Compound, Symmetry, Case, Theory, Remark, Energy of substitution [eV]
Ti₄GeC₃, "P-43m, #215", "point defect As_Ge, 1 in 4", PET-OMAD-S+D3(BJ) (machine-learned potential), -, -1.82
Na3Sb, Cmcm, "Bi substituting for Sb, under -1.2% of biaxial strain in the (11-20) plane, 1 in 8", GGA-PBEsol, -, 0.21
alpha-trisilicon tetranitride, -, "point defect Ge_N (site 2 of 4), 1 in 16", GGA-PBE, doubtful: it includes the strain energy of another functional's geometry, 6.74
BaMgSe₂, "R-3m, #166", "point defect As_Se, 1 in 14", PET-OMat-S (machine-learned potential), -, 2.39
Sr₂AsF, "P4/mmm, #123", "point defect Te_As, under -3% of biaxial strain in the (001) plane (on the ordered crystal's own axes), 1 in 8", PBE+D3(BJ), doubtful: it includes the strain energy of another functional's geometry, 0.17
SnSiTe, "P4/nmm, #129", "point defect Br_Te, 1 in 8", optB86b-vdW, doubtful: it includes the strain energy of another functional's geometry, -1.16
δ-titanium(II) hydride, "Fm-3m, #225", "point defect F_H, 1 in 16", LDA, doubtful: it includes the strain energy of another functional's geometry, -2.14
Cd₃ZnSe₄, "P-43m, #215", "point defect Ag_Zn, 1 in 4", GGA-PBE, doubtful: it includes the strain energy of another functional's geometry, 1.83